Simulation summary

rhombohedral MgAl2Se4 [R-3m]
functional: rev-vdW-DF2
remark: without LO-TO splitting
highest phonon wavenumber at q = 0 (without LO–TO splitting): 461 1/cm

tetragonal Hg2STe [I-42d]
functional: PET-OMAD-S (machine-learned potential)
average volume per atom: 29.6 Å^3/atom

tetragonal Hg5S4Se [I-4]
functional: PET-OMAD-S (machine-learned potential)
single-crystal elastic constant C44: 22.47 GPa
Voigt-Reuss-Hill Poisson ratio ν_VRH: 0.383
longitudinal acoustic velocity (polycrystalline average): 3.104 km s⁻¹
S-wave velocity of the polycrystalline material: 1.353 km s⁻¹
elastic-constant Debye temperature TD: 153.6 K

MgZnGeO4 [Imma], on the lattice of MgZnSnO4
functional: DD-r2SCANH+SOC
calculated smallest direct gap: 4.737 eV

trigonal InSbCl6 [P312]
functional: HSE06+D3
calculated energy band gap: 3.84 eV

tetragonal PbZnHg2S4 [I-42m]
functional: LDA
remark: doubtful: it includes the strain energy of another functional's geometry
mixing enthalpy with respect to I-42m PbHg3S4 and I-42m PbZn3S4: -11.85 meV per atom

trigonal Mg3ZnO4 [P3m1], uniaxial strain ε = +2% along [0001]
functional: rigid-ion Morse (force field)
E_strained − E_unstrained: 1.908 meV per atom
uniaxial stress (tension positive): 2.659 GPa

orthorhombic GaAl3N3P [Amm2], at 3 gigapascals
functional: r²SCAN
remark: without LO-TO splitting
highest phonon wavenumber at q = 0 (without LO–TO splitting): 623 1/cm